DFT results

Q: What does transition-state theory on HSE06-D3(BJ)//r²SCAN+rVV10 give for HfCl4 adsorbed on a full inhibitor layer of 1,2,4-triazole (bound by triazole + OH* → C2H2N3* + H2O; 3.4 per nm²) on amorphous SiO<sub>2</sub> with 4.1 OH/nm² (1.45 nm² cell) (remark: not checked against measurements; one patch of a glass that a learned potential made; the slab has a lower form; with estimated vibrations)?
A: The Arrhenius desorption activation energy of the intact molecule at 250 °C is 1.56 eV, the base-10 logarithm of the rate constant for desorption of the intact molecule in s⁻¹ at 150 °C is -0.6, the base-10 logarithm of the rate constant for desorption of the intact molecule in s⁻¹ at 250 °C is 2.9 and the base-10 logarithm of the rate constant for desorption of the intact molecule in s⁻¹ at 350 °C is 5.3.